* Sr2Pt4Zn3In (space group P-4m2), gallium dopant on an indium site (Ga_In), 1 in 4: HSE06 ΔE_sub -0.4 eV
* RuPt6Pd (space group P4/mmm), neutral platinum-site vacancy (V_Pt) (next to 2 Pd, 8 Pt and 2 Ru), 32-atom cell: r2SCAN DOS within ~0.4 eV of EF 1.313 states/eV per atom
* BaPbTa2O6 (space group Cmmm): vdW-DF-C09 DOS within ~0.4 eV of EF 0.348 states/eV per atom
* CsRh2As2 (space group I4/mmm), (101) surface, 7.7 Å film: r2SCAN DOS within ~0.2 eV of EF 0.700 states/eV per atom
* MgZn3W4O16 (space group P2), neutral zinc-on-tungsten antisite (Zn_W) (site 1 of 3), 24-atom cell: r2SCAN mean outward relaxation of the nearest neighbours around the defect 0.078 angstrom, largest displacement of a host atom 0.117 angstrom
* SrZnBiF (space group P4/nmm), selenium dopant on a bismuth site (Se_Bi), 1 in 8: SOGGA (remark: doubtful) ΔE_sub -0.9 eV
* V6PtIn (space group Pm-3): HSE06 DOS within ~0.4 eV of EF 0.728 states/eV per atom
* Y2IrNi (space group P21/m): TM (remark: doubtful: it includes the strain energy of another functional's geometry) enthalpy of formation -0.5 eV per atom